Relaxed structures from a DFT study of N on C's site at the intrinsic stacking fault on (111) in C (Fd-3m)

They can include metastable forms and reference structures, such as a clean host or a free molecule. Learned potentials proposed many of the starting structures, and made any amorphous part.

A guest at one site (C263N, net moment 1 μB), relaxed in r2SCAN:
264
Lattice="7.5515 -4.3599 0 0 8.7197 0 0 0 22.6649" pbc="T T T"
C 3.771 -2.173 1.51
C 6.301 -2.182 1.51
C 0 -0.001 1.509
C 2.516 0.018 1.461
C 5.033 -0.001 1.509
C 1.274 2.169 1.461
C 3.758 2.169 1.461
C 6.283 2.178 1.51
C 0.005 4.351 1.51
C 2.516 4.358 1.509
C 5.028 4.351 1.51
C 1.262 6.547 1.51
N 2.516 1.452 1.795
C 1.262 -0.707 2.026
C 3.771 -0.707 2.026
C 6.295 -0.729 2.027
C 0.019 1.446 2.026
C 5.014 1.446 2.026
C 1.274 3.618 2.026
C 3.759 3.618 2.026
C 6.29 3.631 2.027
C -0.001 5.812 2.027
C 2.516 5.815 2.027
C 5.034 5.812 2.027
C 1.265 -0.717 3.575
C 3.768 -0.717 3.575
C 6.292 -0.728 3.571
C 0.012 1.453 3.575
C 5.021 1.453 3.575
C 1.264 3.621 3.575
C 3.769 3.621 3.575
C 6.292 3.632 3.571
C -0.001 5.812 3.571
C 2.516 5.812 3.571
C 5.034 5.812 3.571
C 2.516 1.452 3.83
C 6.296 -3.634 4.085
C 2.516 -1.452 4.086
C 5.031 -1.451 4.085
C 1.262 0.728 4.125
C 3.771 0.728 4.125
C 6.288 0.726 4.085
C 0.002 2.904 4.086
C 2.516 2.901 4.125
C 5.031 2.904 4.086
C 1.259 5.082 4.085
C 3.774 5.082 4.085
C 0.002 7.268 4.085
C 5.034 -1.454 5.632
C 7.551 -1.454 5.632
C 6.292 0.725 5.632
C 5.034 2.906 5.632
C 7.55 2.906 5.632
C 1.258 5.086 5.632
C 3.775 5.086 5.632
C 6.292 5.085 5.632
C 2.516 7.265 5.632
C 1.242 0.717 5.66
C 3.791 0.717 5.66
C 2.516 2.924 5.66
C 6.292 -2.181 6.144
C 6.292 2.178 6.144
C 0 4.359 6.144
C 5.033 4.359 6.144
C 1.257 6.539 6.144
C 3.776 6.539 6.144
C 2.516 -0.005 6.158
C 5.041 -0.005 6.16
C 1.254 2.181 6.158
C 3.779 2.181 6.158
C 2.516 4.367 6.16
C 7.544 4.355 6.16
C 6.292 -2.181 7.687
C 2.516 -0.004 7.693
C 5.039 -0.004 7.694
C 1.256 2.18 7.693
C 3.777 2.18 7.693
C 6.292 2.179 7.687
C 0 4.359 7.687
C 2.516 4.365 7.694
C 5.033 4.359 7.687
C 7.545 4.356 7.694
C 1.258 6.539 7.687
C 3.775 6.539 7.687
C 7.549 -2.908 8.204
C 3.777 -0.729 8.204
C 6.295 -0.729 8.204
C 2.516 1.452 8.203
C 5.036 1.452 8.204
C 1.258 3.634 8.204
C 3.775 3.634 8.204
C 6.29 3.631 8.204
C -0.001 5.812 8.2
C 2.516 5.815 8.204
C 5.034 5.812 8.2
C 1.256 7.991 8.204
C 7.55 -2.908 9.741
C 3.776 -0.728 9.741
C 6.294 -0.729 9.741
C 2.516 1.452 9.74
C 5.035 1.452 9.741
C 1.258 3.633 9.741
C 3.775 3.633 9.741
C 6.29 3.631 9.741
C -0.001 5.812 9.739
C 2.516 5.814 9.741
C 5.034 5.812 9.739
C 1.257 7.991 9.741
C 5.034 -1.455 10.257
C 1.257 0.725 10.257
C 3.775 0.725 10.257
C 6.293 0.725 10.257
C 0 2.905 10.259
C 2.516 2.906 10.257
C 5.033 2.905 10.259
C 7.55 2.905 10.257
C 1.258 5.086 10.257
C 3.775 5.086 10.257
C 6.292 5.085 10.257
C 2.516 7.266 10.259
C 5.034 -1.454 11.818
C 1.258 0.726 11.818
C 3.775 0.726 11.818
C 6.293 0.726 11.818
C 0 2.905 11.819
C 2.516 2.906 11.818
C 5.033 2.905 11.819
C 7.551 2.905 11.818
C 1.258 5.086 11.818
C 3.775 5.086 11.818
C 6.292 5.085 11.818
C 2.516 7.266 11.819
C 3.775 -0.728 12.339
C 6.292 -0.728 12.339
C -0.001 1.452 12.339
C 2.516 1.452 12.339
C 5.034 1.452 12.339
C 1.258 3.632 12.339
C 3.775 3.632 12.339
C 6.292 3.632 12.339
C -0.001 5.812 12.339
C 2.516 5.812 12.339
C 5.034 5.812 12.339
C 1.258 7.992 12.339
C 3.775 -0.728 13.9
C 6.292 -0.728 13.9
C -0.001 1.452 13.9
C 2.516 1.452 13.9
C 5.034 1.452 13.9
C 1.258 3.632 13.9
C 3.775 3.632 13.9
C 6.292 3.632 13.9
C -0.001 5.812 13.9
C 2.516 5.812 13.9
C 5.034 5.812 13.9
C 1.258 7.992 13.9
C 5.034 -1.454 14.417
C 1.258 0.726 14.417
C 3.775 0.726 14.417
C 6.292 0.726 14.417
C -0.001 2.906 14.417
C 2.516 2.906 14.417
C 5.034 2.906 14.417
C 1.258 5.085 14.417
C 3.775 5.085 14.417
C 6.292 5.086 14.417
C -0.001 7.265 14.417
C 2.516 7.265 14.417
C 5.034 -1.454 15.954
C 7.551 -1.454 15.955
C 1.258 0.726 15.954
C 3.775 0.726 15.954
C 6.292 0.726 15.954
C 2.516 2.906 15.954
C 5.034 2.906 15.955
C 1.258 5.085 15.954
C 3.775 5.085 15.954
C 6.292 5.086 15.954
C -0.001 7.265 15.954
C 2.516 7.265 15.955
C 6.292 -2.181 16.468
C 2.516 -0.001 16.468
C 5.033 -0.001 16.467
C 7.551 -0.001 16.468
C 1.258 2.179 16.468
C 3.775 2.179 16.468
C 6.293 2.179 16.468
C 2.516 4.359 16.467
C 5.034 4.359 16.468
C 1.258 6.538 16.468
C 3.775 6.538 16.468
C -0.001 8.719 16.467
C 6.292 -2.181 18.006
C 2.516 -0.001 18.006
C 5.033 -0.001 18.005
C 7.55 -0.001 18.006
C 1.257 2.179 18.006
C 3.775 2.179 18.006
C 6.293 2.179 18.006
C 2.516 4.359 18.005
C 5.034 4.359 18.006
C 1.258 6.538 18.006
C 3.775 6.538 18.006
C -0.001 8.719 18.005
C 7.55 -2.907 18.519
C 3.775 -0.729 18.519
C 6.291 -0.727 18.519
C 2.516 1.452 18.519
C 5.035 1.452 18.519
C 1.257 3.633 18.519
C 3.776 3.633 18.519
C 6.293 3.633 18.519
C -0.001 5.812 18.52
C 2.516 5.811 18.519
C 5.034 5.812 18.52
C 1.258 7.991 18.519
C 7.549 -2.907 20.057
C 3.776 -0.73 20.057
C 6.291 -0.727 20.058
C 2.516 1.452 20.057
C 5.036 1.453 20.057
C 1.257 3.634 20.057
C 3.776 3.634 20.057
C 6.294 3.633 20.058
C -0.001 5.812 20.061
C 2.516 5.81 20.058
C 5.034 5.812 20.061
C 1.257 7.99 20.057
C 5.034 -1.455 20.574
C 7.547 -1.452 20.567
C 1.256 0.724 20.567
C 3.777 0.724 20.567
C 6.293 0.726 20.574
C 2.516 2.908 20.567
C 5.038 2.908 20.567
C 7.551 2.905 20.574
C 1.258 5.086 20.574
C 3.775 5.086 20.574
C 6.292 5.086 20.574
C 2.516 7.261 20.567
C 5.034 -1.455 22.117
C 7.545 -1.451 22.103
C 1.254 0.723 22.101
C 3.779 0.723 22.101
C 6.293 0.726 22.117
C 2.516 2.911 22.101
C 5.04 2.909 22.103
C 7.551 2.905 22.117
C 1.258 5.086 22.117
C 3.775 5.086 22.117
C 6.292 5.086 22.117
C 2.516 7.259 22.103
C 3.775 -2.18 22.63
C 6.293 -2.181 22.63
C 2.516 -0.014 22.601
C 5.035 -0.002 22.628
C 1.246 2.186 22.601
C 3.787 2.186 22.601
C 6.291 2.179 22.63
C 0 4.358 22.63
C 2.516 4.36 22.628
C 5.033 4.358 22.63
C 7.55 4.358 22.628
C 1.258 6.54 22.63

A guest at one site (C263N, net moment 1 μB), relaxed in r2SCAN:
264
Lattice="7.5515 -4.3599 0 0 8.7197 0 0 0 22.6649" pbc="T T T"
C 3.776 -2.18 1.519
C 6.299 -2.191 1.523
C 2.505 0.001 1.523
C 5.035 0 1.519
C 1.253 2.169 1.523
C 3.776 2.18 1.519
C 6.3 2.191 1.523
C 0.001 4.36 1.519
C 2.518 4.36 1.519
C 5.048 4.361 1.523
C 1.252 6.551 1.523
C 0.001 0 1.778
C 5.037 -2.908 2.034
C 3.772 -0.726 2.032
C 6.295 -0.73 2.032
C 2.515 1.452 2.034
C 5.037 1.456 2.032
C 1.258 3.63 2.032
C 3.78 3.634 2.032
C 0.001 5.816 2.034
C 2.515 5.816 2.032
C 1.255 -0.724 2.072
C 0.001 1.449 2.072
C 6.297 3.635 2.072
C 5.035 -2.906 3.58
C 1.275 -0.736 3.607
C 3.776 -0.727 3.579
C 6.294 -0.726 3.579
C 0.001 1.471 3.607
C 2.518 1.453 3.58
C 5.034 1.454 3.579
C 1.259 3.634 3.579
C 3.776 3.633 3.579
C 6.278 3.624 3.607
C 0.001 5.813 3.58
C 2.518 5.813 3.579
C 6.29 -3.631 4.105
C 2.525 -1.457 4.108
C 5.035 -1.453 4.091
C 1.263 0.729 4.105
C 3.776 0.726 4.091
C 6.293 0.727 4.091
C 0.001 2.915 4.108
C 2.517 2.907 4.091
C 5.028 2.902 4.108
C 1.26 5.087 4.091
C 3.776 5.086 4.091
C 0.001 7.262 4.105
C 6.291 -3.632 5.64
C 2.523 -1.456 5.642
C 5.035 -1.453 5.635
C 1.261 0.728 5.64
C 3.776 0.726 5.635
C 6.293 0.727 5.635
C 0.001 2.913 5.642
C 2.517 2.907 5.635
C 5.029 2.903 5.642
C 1.259 5.087 5.635
C 3.776 5.086 5.635
C 0.001 7.264 5.64
C 5.035 0 6.148
C 2.518 4.36 6.148
C 3.779 -2.181 6.152
C 6.293 -2.178 6.151
C 0.001 0 6.151
C 2.52 -0.001 6.151
C 1.259 2.182 6.151
C 3.774 2.179 6.152
C 6.292 2.179 6.151
C 0.001 4.363 6.152
C 5.033 4.359 6.151
C 1.261 6.539 6.151
C 3.778 -2.181 7.69
C 6.293 -2.179 7.69
C 0.001 0 7.689
C 2.519 0 7.69
C 5.035 0 7.688
C 1.259 2.181 7.69
C 3.775 2.179 7.69
C 6.293 2.179 7.69
C 0.001 4.362 7.69
C 2.518 4.36 7.688
C 5.034 4.36 7.69
C 1.26 6.539 7.69
C 5.035 -2.907 8.203
C 1.259 -0.727 8.202
C 3.777 -0.727 8.202
C 6.293 -0.726 8.202
C 0.001 1.454 8.202
C 2.517 1.453 8.203
C 5.034 1.453 8.202
C 1.259 3.634 8.202
C 3.776 3.633 8.202
C 6.293 3.633 8.202
C 0.001 5.814 8.203
C 2.518 5.813 8.202
C 5.035 -2.907 9.74
C 1.259 -0.727 9.74
C 3.777 -0.727 9.74
C 6.293 -0.726 9.74
C 0.001 1.453 9.74
C 2.517 1.453 9.74
C 5.035 1.453 9.74
C 1.259 3.634 9.74
C 3.776 3.633 9.74
C 6.293 3.633 9.74
C 0.001 5.814 9.74
C 2.518 5.813 9.74
C 6.294 -3.633 10.257
C 2.518 -1.453 10.257
C 5.035 -1.453 10.257
C 1.259 0.727 10.257
C 3.776 0.727 10.257
C 6.293 0.727 10.257
C 0.001 2.907 10.257
C 2.518 2.907 10.257
C 5.035 2.907 10.257
C 1.259 5.087 10.257
C 3.776 5.086 10.257
C 0.001 7.267 10.257
C 6.293 -3.633 11.818
C 2.518 -1.453 11.818
C 5.035 -1.453 11.818
C 1.259 0.727 11.818
C 3.776 0.727 11.818
C 6.293 0.727 11.818
C 0.001 2.907 11.818
C 2.518 2.907 11.818
C 5.035 2.907 11.818
C 1.259 5.087 11.818
C 3.776 5.087 11.818
C 0.001 7.267 11.818
C 5.035 -2.907 12.339
C 1.259 -0.727 12.339
C 3.776 -0.727 12.338
C 6.293 -0.727 12.338
C 0.001 1.453 12.339
C 2.518 1.453 12.339
C 5.035 1.453 12.338
C 1.259 3.633 12.338
C 3.776 3.633 12.338
C 6.293 3.633 12.339
C 0.001 5.813 12.339
C 2.518 5.813 12.338
C 5.035 -2.906 13.9
C 1.259 -0.727 13.899
C 3.776 -0.726 13.899
C 6.293 -0.727 13.899
C 0.001 1.453 13.899
C 2.518 1.453 13.9
C 5.035 1.453 13.899
C 1.259 3.633 13.899
C 3.776 3.633 13.899
C 6.293 3.633 13.899
C 0.001 5.813 13.9
C 2.518 5.813 13.899
C 6.293 -3.633 14.417
C 2.518 -1.453 14.416
C 5.035 -1.453 14.416
C 1.259 0.727 14.417
C 3.777 0.727 14.416
C 6.293 0.726 14.416
C 0.001 2.906 14.416
C 2.518 2.907 14.416
C 5.035 2.907 14.416
C 1.259 5.086 14.416
C 3.776 5.087 14.416
C 0.001 7.266 14.417
C 6.293 -3.633 15.954
C 2.518 -1.453 15.953
C 5.034 -1.453 15.954
C 1.26 0.727 15.954
C 3.777 0.727 15.954
C 6.293 0.726 15.954
C 0.001 2.906 15.953
C 2.518 2.907 15.954
C 5.035 2.907 15.953
C 1.259 5.086 15.954
C 3.776 5.087 15.954
C 0.001 7.266 15.954
C 3.775 -2.179 16.467
C 6.293 -2.179 16.466
C 0.001 0 16.466
C 2.519 0 16.466
C 5.035 0 16.468
C 1.26 2.181 16.466
C 3.777 2.181 16.467
C 6.293 2.179 16.466
C 0.001 4.358 16.467
C 2.518 4.36 16.468
C 5.034 4.36 16.466
C 1.259 6.539 16.466
C 3.775 -2.179 18.005
C 6.292 -2.178 18.005
C 0.001 0 18.004
C 2.52 0 18.005
C 5.035 0 18.008
C 1.26 2.181 18.005
C 3.778 2.181 18.005
C 6.293 2.178 18.005
C 0.001 4.358 18.005
C 2.518 4.36 18.008
C 5.033 4.36 18.005
C 1.26 6.538 18.005
C 5.031 -2.904 18.515
C 1.261 -0.728 18.514
C 3.777 -0.726 18.522
C 6.293 -0.726 18.522
C 0.001 1.456 18.514
C 2.522 1.456 18.515
C 5.035 1.453 18.522
C 1.259 3.634 18.522
C 3.776 3.633 18.522
C 6.291 3.632 18.514
C 0.001 5.809 18.515
C 2.518 5.813 18.522
C 1.263 -0.729 20.049
C 0.001 1.458 20.049
C 6.289 3.631 20.049
C 5.029 -2.903 20.051
C 3.777 -0.727 20.065
C 6.293 -0.726 20.065
C 2.524 1.457 20.051
C 5.035 1.453 20.065
C 1.259 3.634 20.065
C 3.776 3.633 20.065
C 0.001 5.806 20.051
C 2.518 5.813 20.065
C 6.282 -3.627 20.548
C 1.271 0.733 20.548
C 0.001 7.253 20.548
C 2.519 -1.454 20.576
C 5.035 -1.454 20.577
C 3.775 0.727 20.577
C 6.294 0.727 20.577
C 0.001 2.908 20.576
C 2.517 2.906 20.577
C 5.034 2.906 20.576
C 1.259 5.087 20.577
C 3.777 5.086 20.577
C 6.31 -3.643 22.074
C 2.517 -1.453 22.122
C 5.04 -1.461 22.123
C 1.242 0.717 22.074
C 3.767 0.726 22.123
C 6.297 0.735 22.123
C 0.001 2.906 22.122
C 2.512 2.899 22.123
C 5.035 2.907 22.122
C 1.255 5.095 22.123
C 3.785 5.086 22.123
C 0.001 7.286 22.073
N 0.001 0 22.407
C 3.779 -2.181 22.639
C 6.309 -2.194 22.638
C 2.498 -0.007 22.638
C 5.035 0 22.64
C 1.243 2.166 22.638
C 3.774 2.179 22.639
C 6.298 2.201 22.638
C 0.001 4.363 22.639
C 2.518 4.36 22.64
C 5.055 4.353 22.638
C 1.255 6.561 22.638

A guest at one site (C263N, net moment 1 μB), relaxed in r2SCAN:
264
Lattice="7.5515 -4.3599 0 0 8.7197 0 0 0 22.6649" pbc="T T T"
N 7.367 4.253 0.051
C 6.29 -2.185 1.514
C 2.511 0.005 1.501
C 5.032 -0.006 1.514
C 7.549 -0.005 1.513
C 1.259 2.172 1.501
C 3.773 2.178 1.514
C 6.281 2.167 1.522
C 7.503 4.331 1.513
C 2.511 4.361 1.514
C 5.017 4.356 1.522
C 1.253 6.539 1.514
C 3.77 6.54 1.513
C 7.544 -2.918 2.008
C 3.768 -0.728 2.024
C 6.29 -0.732 2.028
C 5.027 1.445 2.032
C 7.545 1.447 2.03
C 2.512 1.45 2.024
C 1.254 3.627 2.024
C 3.765 3.63 2.032
C 2.511 5.812 2.028
C 5.026 5.81 2.03
C 1.245 7.991 2.008
C 6.267 3.618 2.051
C 7.546 -2.917 3.56
C 3.768 -0.729 3.566
C 6.288 -0.732 3.568
C 2.511 1.45 3.566
C 5.027 1.447 3.572
C 7.546 1.449 3.57
C 1.253 3.628 3.566
C 3.767 3.629 3.572
C 6.277 3.624 3.581
C 2.51 5.811 3.568
C 5.028 5.81 3.57
C 1.247 7.993 3.56
C 5.028 -1.456 4.082
C 7.546 -1.46 4.077
C 1.252 0.723 4.078
C 3.769 0.722 4.083
C 6.287 0.722 4.084
C 2.51 2.902 4.083
C 5.023 2.9 4.09
C 7.543 2.902 4.083
C 1.253 5.082 4.082
C 3.769 5.084 4.084
C 6.285 5.081 4.083
C 2.509 7.265 4.077
C 5.029 -1.456 5.623
C 7.547 -1.458 5.621
C 1.253 0.723 5.622
C 3.77 0.723 5.624
C 6.289 0.723 5.624
C 2.512 2.903 5.624
C 5.027 2.902 5.628
C 7.547 2.904 5.624
C 1.254 5.083 5.623
C 3.771 5.084 5.624
C 6.288 5.084 5.624
C 2.511 7.265 5.621
C 6.289 -2.183 6.137
C 2.512 -0.003 6.137
C 5.03 -0.003 6.138
C 7.548 -0.004 6.137
C 1.254 2.177 6.137
C 3.77 2.176 6.14
C 6.288 2.177 6.139
C 2.513 4.357 6.138
C 5.03 4.357 6.139
C 7.547 4.357 6.137
C 1.254 6.537 6.137
C 3.771 6.538 6.137
C 6.291 -2.181 7.679
C 2.514 -0.002 7.679
C 5.032 -0.002 7.679
C 7.549 -0.002 7.678
C 1.256 2.178 7.679
C 3.773 2.178 7.68
C 6.291 2.178 7.679
C 2.515 4.358 7.679
C 5.032 4.359 7.679
C 7.549 4.358 7.679
C 1.256 6.538 7.679
C 3.773 6.539 7.678
C 7.55 -2.908 8.193
C 3.774 -0.728 8.193
C 6.291 -0.728 8.193
C 2.515 1.452 8.194
C 5.032 1.452 8.193
C 7.55 1.452 8.193
C 1.257 3.632 8.193
C 3.774 3.632 8.193
C 6.291 3.632 8.193
C 2.515 5.812 8.193
C 5.032 5.812 8.193
C 1.257 7.992 8.193
C 5.034 -2.906 9.733
C 1.259 -0.727 9.733
C 3.776 -0.727 9.733
C 6.293 -0.727 9.733
C 0 1.453 9.733
C 2.517 1.453 9.733
C 5.035 1.453 9.733
C 1.259 3.633 9.733
C 3.776 3.633 9.733
C 6.293 3.633 9.733
C 0 5.813 9.733
C 2.517 5.813 9.733
C 6.294 -3.633 10.251
C 2.518 -1.453 10.251
C 5.035 -1.453 10.251
C 1.259 0.727 10.251
C 3.776 0.727 10.251
C 6.294 0.727 10.251
C 0.001 2.907 10.251
C 2.518 2.907 10.251
C 5.035 2.907 10.251
C 1.259 5.087 10.251
C 3.777 5.087 10.251
C 0.001 7.267 10.251
C 6.296 -3.632 11.814
C 2.52 -1.452 11.815
C 5.037 -1.452 11.815
C 1.262 0.728 11.815
C 3.779 0.728 11.815
C 6.296 0.728 11.815
C 0.003 2.908 11.815
C 2.52 2.908 11.815
C 5.038 2.908 11.814
C 1.262 5.088 11.815
C 3.779 5.088 11.815
C 0.003 7.268 11.814
C 5.038 -2.905 12.336
C 1.262 -0.725 12.336
C 3.78 -0.725 12.336
C 6.297 -0.725 12.336
C 0.004 1.455 12.336
C 2.521 1.455 12.336
C 5.038 1.455 12.336
C 1.262 3.635 12.336
C 3.78 3.635 12.336
C 6.297 3.635 12.336
C 0.004 5.815 12.336
C 2.521 5.815 12.336
C 5.041 -2.903 13.9
C 1.265 -0.723 13.9
C 3.782 -0.724 13.9
C 6.299 -0.723 13.9
C 0.006 1.457 13.9
C 2.523 1.457 13.9
C 5.041 1.457 13.899
C 1.264 3.637 13.9
C 3.782 3.637 13.899
C 6.3 3.637 13.899
C 0.006 5.817 13.9
C 2.523 5.816 13.9
C 6.3 -3.629 14.418
C 2.524 -1.45 14.418
C 5.041 -1.45 14.418
C 1.265 0.73 14.418
C 3.783 0.73 14.417
C 6.3 0.73 14.418
C 0.006 2.91 14.418
C 2.524 2.91 14.417
C 5.042 2.911 14.416
C 1.265 5.09 14.418
C 3.783 5.09 14.418
C 0.007 7.27 14.418
C 6.302 -3.628 15.958
C 2.526 -1.449 15.959
C 5.043 -1.449 15.959
C 1.267 0.731 15.958
C 3.785 0.731 15.957
C 6.302 0.732 15.958
C 0.008 2.912 15.959
C 2.526 2.912 15.957
C 5.044 2.912 15.955
C 1.267 5.092 15.959
C 3.785 5.091 15.958
C 0.009 7.271 15.958
C 3.785 -2.176 16.473
C 6.302 -2.176 16.473
C 0.009 0.005 16.473
C 2.526 0.004 16.472
C 5.044 0.004 16.472
C 1.267 2.185 16.472
C 3.788 2.187 16.467
C 6.303 2.185 16.471
C 0.009 4.366 16.473
C 2.526 4.365 16.472
C 5.044 4.365 16.471
C 1.267 6.545 16.473
C 3.787 -2.175 18.016
C 6.305 -2.175 18.016
C 0.011 0.006 18.016
C 2.529 0.007 18.012
C 5.045 0.005 18.013
C 1.271 2.187 18.012
C 3.791 2.189 18.004
C 6.304 2.186 18.013
C 0.01 4.367 18.016
C 2.527 4.367 18.013
C 5.046 4.366 18.013
C 1.269 6.548 18.016
C 5.048 -2.903 18.531
C 1.268 -0.719 18.532
C 3.787 -0.722 18.527
C 6.304 -0.722 18.528
C 0.012 1.458 18.532
C 2.539 1.465 18.513
C 5.047 1.459 18.524
C 1.268 3.64 18.527
C 3.788 3.641 18.524
C 6.303 3.639 18.528
C 0.01 5.823 18.531
C 2.527 5.82 18.528
C 2.545 1.469 20.04
C 5.048 -2.905 20.078
C 1.271 -0.713 20.078
C 3.788 -0.722 20.068
C 6.304 -0.724 20.069
C 0.019 1.456 20.078
C 5.048 1.457 20.065
C 1.268 3.641 20.068
C 3.786 3.643 20.065
C 6.301 3.638 20.072
C 0.009 5.824 20.078
C 2.525 5.821 20.069
C 6.312 -3.641 20.597
C 5.046 -1.452 20.584
C 2.524 -1.445 20.583
C 1.299 0.75 20.572
C 3.795 0.732 20.575
C 6.303 0.729 20.583
C 0.011 2.909 20.583
C 2.532 2.921 20.575
C 5.04 2.91 20.582
C 1.265 5.095 20.584
C 3.783 5.094 20.583
C 0.003 7.287 20.597
C 1.471 0.849 22.036
C 5.043 -1.462 22.124
C 2.517 -1.438 22.121
C 3.811 0.725 22.121
C 6.298 0.713 22.125
C 0.014 2.898 22.121
C 2.534 2.938 22.121
C 5.029 2.903 22.125
C 1.256 5.098 22.124
C 3.767 5.097 22.125
C 7.51 2.902 22.15
C 6.268 5.053 22.15
C 3.775 -2.174 22.637
C 6.307 -2.197 22.644
C 2.546 0.021 22.621
C 5.053 -0.008 22.636
C 1.291 2.194 22.621
C 3.783 2.184 22.637
C 6.278 2.155 22.642
C 0.005 4.356 22.637
C 2.52 4.38 22.636
C 5.005 4.359 22.642
C 1.251 6.56 22.644
